Task: estimate the r2SCAN+D3(BJ) result for a substitutional W impurity at the Ge site in germanium diselenide (GeSe2) (I-42d, #122) (substitution level 1/10).
Answer: substitutional energy 1.22 eV

Q: What does DFT (r2SCAN) give for a substitutional S impurity at the As site in B4P2AsSb (P-4m2, #115) (substitution level 1/8) (remark: doubtful)?
A: The substitutional energy is 1.23 eV.